When the etch step (*Ge)(*Si)SiCl2 + Cl(g) → (*Si)SiCl3 + *Ge• (Cl• breaking the Si-Ge back bond, from the Si side; once the site has reacted with 1 Cl2; Ge in place of one of the site's Si neighbours) on Si(100)-(2×1):Cl with one Cl on each dimer atom (1.18 nm² supercell) is calculated with HSE06-D3(BJ)//r²SCAN+rVV10 (remark: this method missed its lab check on barriers; includes the strain of a crowded layer; semilocal DFT tends to lower or remove radicals' barriers), the reaction barrier with respect to the adsorbed reactant is 0.13 eV and the energy barrier for the back reaction is 2.38 eV.
We ran ωB97X-D3(BJ) on gaseous ScHCl2⁻ (doublet, anion of: dichlorohydridoscandium) and found that its ZPE is 0.166 eV.
When a recoiling Si atom in Si3N4 (β-Si3N4 structure, bonded to 4 N, 182-atom cell at 0 K, kicked along [0.18 -0.36 0.18 -1], 49° from pointing at a bonded neighbour, on a line that passes 0.8 Å from the Si atom 4.1 Å ahead) is calculated with r²SCAN molecular dynamics, the maximum PKA displacement at a recoil energy of 11.9 eV is 1.39 Å, the maximum PKA displacement at a recoil energy of 14.3 eV is 1.67 Å, the maximum PKA displacement at a recoil energy of 17.2 eV is 2.01 Å, the maximum PKA displacement at a recoil energy of 20.6 eV is 2.33 Å, the maximum PKA displacement at a recoil energy of 24.8 eV is 2.60 Å and the maximum PKA displacement at a recoil energy of 29.7 eV is 2.81 Å.
We ran LAK on r²SCAN geometries on a Ga atom (bonded to 4 O at 1.81 to 1.88 Å) (the lower in coupling of 2 such) in a-InGaZnO (In:Ga:Zn = 3:1:2) (pristine, quenched model 7) (remark: such values missed their lab check; a learned potential made the glass) and found that its ⁷¹Ga quadrupolar coupling constant C_Q is 11.4 MHz.
When initially clean bixbyite Y2O3(111) after adsorption of 4.6 HCl/nm² (1.94 nm² supercell) is calculated with rev-vdW-DF2//r²SCAN+rVV10 (remark: a rebuilt layer, which a real surface needn't reach), the surface-modification-induced change in vacuum level relative to the electrostatic potential at the slab center is 0.66 eV.
When solid W(NtBu)2(py)2Cl2 (molecular crystal, space group Pna21, 4 formula units per primitive cell) is calculated with r²SCAN+rVV10//rev-vdW-DF2 (remark: the same calculation in rev-vdW-DF2 missed its lab check on differences between like compounds), the ΔE_sub (static, no vibrations) is 159.3 kJ/mol and the ΔH_sub(298 K) estimated as ΔE_static − 2RT is 154.3 kJ/mol.
When an In atom (bonded to 6 O at 2.10 to 2.28 Å) in a-InGaZnO (In:Ga:Zn = 1:1:2) (pristine, quenched model 3) is calculated with HSE06 on r²SCAN geometries (remark: such values missed their lab check, which had only other elements; a learned potential made the glass), the ¹¹⁵In NMR quadrupolar coupling parameter C_Q is -135 MHz.
When gaseous MoCl4I⁻ (anion of: tetrachloroiodomolybdenum) is calculated with ωB97M-V//ωB97X-D3(BJ), the 2S+1 (ground state) is 3.
We ran r²SCAN+rVV10 on a surface Zn atom (bonded to 3 O, and to O of the adsorbate; 1.6 Å below the adsorbate-free surface's top heavy atom) beside reacted acetic acid (split into C2H3O2 (on In and Zn) and H (on O)) on bare amorphous InGaZnO4 (coverage 0.86 per nm²) (remark: one small patch, and a learned potential made the glass; other products may be lower) and found that its length of the shortest zinc–oxygen bond is 1.93 Å, its maximum bond distance r_max(Zn–O) is 2.03 Å and its d(Zn–O_ads) is 2.05 Å.
When the aqueous cleavage of the Ge-F bond of [GeF4-F]⁻ by water (3 further explicit waters, in pure water, associative path) is calculated with LC-ωPBE-D3(BJ)/SMD//B3LYP-D4 (remark: this method missed its lab check), the Gibbs free energy of the reactant complex relative to the separated reactants at 25 °C is 26.4 kJ/mol, the ΔG‡(TS1) vs. separated reactants (Ge–O formation, 25 °C) is 33.8 kJ/mol, the Gibbs free energy at 25 °C of adduct intermediate Int1 referenced to the infinitely separated reactants is -23.0 kJ/mol, the G(INT2, adduct) − G(separated reactants) at 25 °C is -5.7 kJ/mol, the ΔG‡ for Ge-F cleavage with H transfer via TS3 measured from the separated reactants at 25 °C is 36.5 kJ/mol and the free energy of the product complex with respect to the isolated reactants at 25 °C is -0.7 kJ/mol.
When the gas-phase reaction SbMe3 → SbMe2 + Me is calculated with PBE0-D3(BJ), the Sb-L bond length in the reactant (L = leaving ligand, bound through C) is 2.156 Å, the total WMBO to the leaving ligand is 0.95, the relaxed stretching force constant of the bond being broken is 210 N/m, the Bader charge of the leaving ligand in the reactant is -0.36 e and the D_e to unrelaxed fragments is 290 kJ/mol.
When manganese on the silicon site (Mn_Si) in TiSi2 [Fddd, orthorhombic] (a < b < c) is calculated with r²SCAN + defect scattering theory (remark: not checked against measurements; the functionals differ widely), the Tr(Δρ_0)/(3c) (c → 0) is 22.5 μΩ cm per at.%, the specific residual resistivity along the a axis (dilute limit) is 21.2 μΩ cm per at.%, the residual resistivity increase per at.% of defects along [010], dilute limit is 23.1 μΩ cm per at.% and the Δρ_0,c per at.% in the dilute limit is 23.3 μΩ cm per at.%.
We ran transition-state theory on r²SCAN+rVV10 with PBEsol's prefactor on a single Cu adatom at a B step (with a triangular microfacet) of Ru(0001) (remark: this method missed its lab check on barriers; the slab's magnetism may be an artefact; only a scale, as the barrier is under 3 kT) and found that its single-path rate of terrace migration by hopping at 250 °C is 1.2e+11 s⁻¹ and its single-path rate of terrace migration by hopping at 400 °C is 2.2e+11 s⁻¹.
We ran r²SCAN+rVV10 on Br2 adsorbate on a distorted, bare cubic TaN(100) slab (coverage 0.65 per nm², reacted: split into 2 × Br (on Ta), 1 Br-Br bond opened) (remark: the thin slab distorts; the surface is metastable, as it has a lower form) and found that its nonlocal vdW term of the adsorption energy is -0.32 eV.
When an O atom (bonded to 3 In at 2.09 to 2.12 Å) in amorphous In2O3 (defect-free, quenched sample 3) is calculated with r²SCAN with semicore states (remark: such values missed their lab check; a learned potential made the glass), the ¹⁷O quadrupole coupling constant (C_Q) is 4.06 MHz.
We ran scalar-relativistic CCSD(T) on an isolated pair of neutral Mo and W atoms (lowest electronic state found, relative to the separate atoms) (remark: not checked against measurements; lacks spin-orbit coupling, which matters here) and found that its interatomic potential energy U(r) at r = 1.6 Å is 2.258 eV and its interatomic potential energy U(r) at r = 1.8 Å is -3.742 eV.
When the gas-phase reaction TiCp2HMe → TiCp2 + CH4 is calculated with CCSD(T)//PBE0-D3(BJ) (remark: not checked against measurements), the molar enthalpy of reaction, Δ_rH_m, at 298 K is 20.9 kJ/mol.
When one impact of a neutral 5 eV H atom on amorphous SiO2 with 1.4 free OH per nm² (incident along the normal, aimed at a point 0.1 Å from the highest Si atom, on a line that passes 1.28 Å from O at the top and 1.96 Å from H 0.1 Å above the top, slab at 0 K, depths below the host's highest atom, negative above it) is calculated with r²SCAN molecular dynamics (remark: one trajectory, not a mean; a learned potential made the glass), the kinetic energy of the projectile at t = 13 fs is 4.04 eV, the kinetic energy of the projectile at t = 15.2 fs is 4.38 eV and the kinetic energy of the projectile at t = 17.3 fs is 4.43 eV.
When the aqueous cleavage of the Si-O bond of Si(OH)2-O in the ring Si(OH)2O(SiH2O)3 (a cluster model of SiO2) by OH⁻ (associative attack at 1 molar etchant, with 3 more water molecules included explicitly) is calculated with ωB97M-V/SMD//B3LYP-D4 (remark: this method missed its lab check), the E_el(reactant complex) − E_el(separated reactants) is -96.8 kJ/mol, the ΔE_el(separated reactants → TS1, Si–O formation + H transfer) is -38.9 kJ/mol, the ΔE_elec of the intermediate (adduct) vs. separated reactants is -88.0 kJ/mol, the ΔE(TS2, Si–O cleavage) relative to separated reactants is -57.6 kJ/mol and the electronic energy of the post-reactive complex measured from the reactants at infinite separation is -90.2 kJ/mol.
When the gas-phase reaction Si(OMe)3(OiPr) → SiH(OMe)3 + Me2CO is calculated with r²SCAN-D4//PBE0-D3(BJ) (remark: not checked against measurements), the molar enthalpy of reaction, Δ_rH_m, at 298 K is 170.8 kJ/mol.
We ran r²SCAN on r²SCAN+rVV10 geometries on a surface Al atom (bonded to 5 O, and to O of the adsorbate; 2.0 Å below the adsorbate-free surface's top heavy atom) beside intact adsorbed EtOH on amorphous Al2O3 bearing 7.2 OH groups per square nanometer (coverage 0.90 × 10¹⁴ cm⁻²) (remark: one small patch, and a learned potential made the glass; the surface is metastable, as it has a lower form) and found that its initial-state Bader charge of Al (no core hole) is 2.52 e and its Bader charge on Al in the core-hole state, including the charge of the hole is 2.97 e.
When rock salt Al0.75Sc0.25N with Mg on 2.08% of the cation sites and O on 2.08% of the anion sites (stress-free, one quasi-random Al35Sc12MgN47O cell) is calculated with GGA-PBEsol (remark: not checked against measurements), the unit-cell edge length a is 4.176 Å.
When gaseous CuC9H20N3 in the saturated vapor over solid Cu2(iPr-guan)2 (molecular crystal, space group C2221, 2 formula units per primitive cell) is calculated with PBE0-D4//rev-vdW-DF2 (remark: the same calculation in rev-vdW-DF2 missed its lab check on differences between like compounds; melting and decomposition are ignored; this method overstates metal-organics' vapor pressures, on average over tenfold), the y_i at T_sat(1 Torr) is 1.5e-23.
We ran HSE06//r²SCAN+rVV10 on fluorinated rutile SnO2(110), with 4.7 terminal F and 4.7 bridging F per nm², after adsorbing 4.7 HF per nm² (1.29 nm² cell) (remark: a rebuilt layer, which a real surface needn't reach; sensitive to the slab's thickness) and found that its highest occupied energy level in the top half of the slab with respect to vacuum is -10.42 eV and its E_CBM − E_vac for the slab's top half is -7.29 eV.
We ran CCSD(T)//ωB97X-D3(BJ) on the gas-phase dissociative electron attachment e⁻ + AlCl → Al + Cl⁻ (remark: not checked against measurements) and found that its 0 K thermochemical limit for the reaction is 1.65 eV.
We ran HSE06 on r²SCAN geometries on As-doped Si (Fd-3m, 7.7×10²⁰ cm⁻³, 1.56 at.% substitutional As) (periodic neutral impurities, r2SCAN lattice of the undoped host, spin-orbit coupling neglected) (remark: not checked against measurements) and found that its Fermi velocity relative to that of the undoped band, corrected for supercell zone folding is 0.99, its unfolded-band spectral weight at k_F is 81 %, its As character of the band at the Fermi surface is 5.8 % and its pre-doping band weight on the replaced atom at E_F is 1.6 %.
When a surface Co atom (bonded to 9 Co, and to C of the adsorbate; level with the adsorbate-free surface's top heavy atom; one of 2 alike) beside reacted EtI (split into C2H5 (on Co) and I (on Co)) on Co(0001) (clean surface) (coverage 1.19 × 10¹⁴ cm⁻²) is calculated with r²SCAN ΔSCF on r²SCAN+rVV10 geometries (remark: its lab check passed, but had no case like this; other products may be lower; about the mean of a spin-split line), the cobalt 2p3/2 core-electron binding energy shift (ΔCEBE) from the same level in the substrate is -0.05 eV, the Co 2p3/2 XPS shift due to initial-state effects, measured from the substrate's own peak is -0.10 eV and the Co 2p3/2 final-state shift vs. the substrate line is 0.05 eV.
We ran ωB97M-V//PBE0-D3(BJ) on the gas-phase reaction Si(OH)(OtBu)3 → Si(OH)2(OtBu)2 + Me2C=CH2 (remark: not checked against measurements) and found that its molar enthalpy of reaction, Δ_rH_m, at 298 K is 66.9 kJ/mol, its reaction Gibbs energy, Δ_rG, at T = 298 K and p = 1 bar is 10 kJ/mol, its reaction Gibbs energy, Δ_rG, at T = 500 K and p = 1 bar is -30 kJ/mol and its reaction Gibbs energy, Δ_rG, at T = 700 K and p = 1 bar is -71 kJ/mol.
We ran RPBE ΔSCF on r²SCAN+rVV10 geometries on a C atom (bonded to H, 2 C and Ru; one of 6 alike) of intact adsorbed RuCp2 on bare Ir(111) (coverage 0.98 per nm²) (remark: its lab check passed, but had no case like this; partly dissociated, with a bond stretched by over 18%; at best metastable, as a reacted form is lower) and found that its C 1s binding energy (referenced to the Fermi level, calibrated to one measured line) is 284.33 eV.
When HCOOH adsorbed on Rh(111) precovered with 4.0 CH3C per nm² (1.01 nm² cell) is calculated with optB88-vdW//rev-vdW-DF2 (remark: the same calculation in rev-vdW-DF2 missed its lab check on clean surfaces), the binding energy to the surface (negative if bound) is -0.81 eV.
We ran r²SCAN on HSE06 geometries on interstitial O in hexagonal La2O3 [P-3m1] (charge -1, spin 1/2, about C2h symmetry, nucleus: La with 7 O at 2.35 to 2.72 Å, 4.82 Å from the atom with the most spin, mean of 2 alike) (remark: this charge is never the stable one) and found that its spin-up minus spin-down electron count in the atom's Voronoi cell is 0.008 electrons.
When L12 Pd3La [Pm-3m, cubic] (r2SCAN-relaxed structure) is calculated with PBEsol + Boltzmann transport with a constant mean free path (remark: the same calculation in r2SCAN missed its lab check), the apparent Hall density at T = 295 K based on the magnitude of the average R_H is 5.20 ×10²² cm⁻³ and the Hall mobility at 295 K divided by the mean free path in nm is 0.633 cm²/Vs.